Calculated properties

MgNiIr (Imma) was studied in DFT-r2SCAN, where its D(EF) with spin-orbit interaction equals 0.64 per eV per atom and its cohesive energy including spin-orbit coupling equals 4.50 eV atom⁻¹. HfZrRu2 (P4/mmm) was studied in DFT-r2SCAN, where its D(EF) with spin-orbit interaction equals 0.20 per eV per atom and its cohesive energy including spin-orbit coupling equals 6.75 eV atom⁻¹. Within DFT-r2SCAN, Ta4Al5 (I4/mmm) is found to have a D(EF) with spin-orbit interaction of 0.34 per eV per atom and a cohesive energy including spin-orbit coupling of 5.62 eV atom⁻¹. Within DFT-r2SCAN, Mg3Pd2Sn (Cmmm) is found to have a D(EF) with spin-orbit interaction of 0.24 per eV per atom. MgPt5Zn2 (I4/mmm) was studied in DFT-r2SCAN, where its D(EF) with spin-orbit interaction equals 0.42 per eV per atom and its cohesive energy including spin-orbit coupling equals 4.37 eV atom⁻¹. Within DFT-r2SCAN, Ca2Pd2Au3 (C2/m) is found to have a D(EF) with spin-orbit interaction of 0.33 per eV per atom. Within DFT-r2SCAN, La6TaO12 (R-3) is found to have a D(EF) with spin-orbit interaction of 0.53 per eV per atom and a cohesive energy including spin-orbit coupling of 6.93 eV atom⁻¹. Sr2MgIn3Sn4 (P-4m2) was studied in DFT-r2SCAN, where its D(EF) with spin-orbit interaction equals 0.29 per eV per atom. Within DFT-r2SCAN, Sr5Au3 (I4/mcm) is found to have a D(EF) with spin-orbit interaction of 0.61 per eV per atom. Ba7Au4P (Cm) was studied in DFT-r2SCAN, where its D(EF) with spin-orbit interaction equals 0.68 per eV per atom. CaPtIn4 (Cmcm) was studied in DFT-r2SCAN, where its D(EF) with spin-orbit interaction equals 0.30 per eV per atom. WPd6Ag (P4/mmm) was studied in DFT-r2SCAN, where its D(EF) with spin-orbit interaction equals 0.33 per eV per atom.